Compound & Symmetry & System & Theory & Calculated band gap [eV] \\
\hline
C$_2$GeSi & P$\bar{6}$m2 & at 2 GPa & LDA (VWN) & 0.00 \\
Al$_2$As$_3$In & P3m1 & - & GW (G₀W₀@LDA) & 1.17 \\
AsCa$_2$RbSe & I$\bar{4}$m2 & - & r²SCAN0 & 1.80 \\
CuORb & I4/mmm & - & HSE06+D3(BJ) & 2.83 \\